Simulation summary

## N2H4 adsorbed on Ru(10-15) precovered with 1.8 (EtCp) per nm², 1.69 nm² cell
rev-vdW-DF2 results
remark: this method missed its lab check on clean surfaces; the clean surface's cell may differ in width
E_ads − E_ads(clean surface), positive if weaker: 0.58 eV

## Mo(N(CH3)2)4 adsorbed on Mo(321) precovered with 10.8 H per nm², surface cell area 1.67 nm²
rev-vdW-DF2 results
remark: this method missed its lab check on clean surfaces; an adsorbed state may be short-lived
E_ads − E_ads(clean surface), positive if weaker: 1.40 eV